With DFT (r2SCAN), we obtain for a (110)-oriented surface of cubic ZnS (thickness t = 3.9 Å) a mean distance to the closest neighbouring atom of 2.244 Å, an extent of the slab's atomic coordinates along the surface normal of 2.177 Å and a minimum atomic pair distance r_min of 2.244 Å.
With DFT-LDA, we obtain for a Br_i⁰ center in rhombohedral FeBr3 in R-3 (32-atom host supercell, Br-rich regime) (remark: doubtful: it includes the strain energy of another functional's geometry) a defect formation energy of 0.13 eV.
Calculations on Ti3MoSi4 in Pmmm (under -1.5% of biaxial strain in the (010) plane (on the ordered crystal's own axes)) with RPBE yield a density of states N(E) averaged over approximately E_F ± 0.4 eV of 0.605 states/eV per atom.
Calculations on SrCaF4 in P4/mmm with DFT (PBEsol) yield a lattice parameter a of 3.946 Å and a c-axis length of 5.617 Å.
Calculations on a (111)-oriented surface of awaruite (Ni3Fe) (thickness t = 4.0 Å) with MACE-MPA-0 (machine-learned potential) yield a specific surface energy of 1.85 J m⁻².
With optB88-vdW, we obtain for a Br_S center (next to 3 Ti) in trigonal ordered Zr0.5Ti0.5SSe in P3m1 (1 in every 8 substituted) a theoretical HOMO-LUMO energy gap ΔE_HL of 0.000 eV.
Calculations on a B_i⁰ center in trigonal VMo3N4 in P-3m1 (calculated in a cell of 32 atoms) with vdW-DF-cx yield a density of states N(E) averaged over approximately E_F ± 0.4 eV of 0.467 states/eV per atom.
Calculations on a 2D sheet of hexagonal BN in P-6m2 (3L) with DFT-LDA yield a cleaving energy of 0.16 J m⁻².
Calculations on a (100)-oriented surface of tetragonal LuNi2B2C in I4/mmm (thickness t = 3.4 Å) with DFT (PBE) yield a work function Φ of 4.41 eV.
With DFT (PBEsol), we obtain for the (100) surface of PtIrGeSi in Pmn21 (5.4 Å film) a density of states N(E) averaged over approximately E_F ± 0.2 eV of 0.487 states/eV per atom.
Calculations on a Co_Mn center (site 2 of 2) in orthorhombic Mn3AgN in C222 (1 in every 18 substituted) with DFT (PBEsol) (remark: doubtful) yield a lattice parameter a of 5.514 Å, a unit cell dimension b of 5.519 Å, a c-axis length of 3.785 Å, an avg. dopant–NN distance (2 neighbors) of 1.875 Å and a ΔV_atom/V_atom of -0.217 %.
With DFT (PBE), we obtain for a P_As center in tetragonal Mg2AgCuAs2 in P-4m2 (1 in every 8 substituted) a density of states N(E) averaged over approximately E_F ± 0.4 eV of 0.098 states/eV per atom.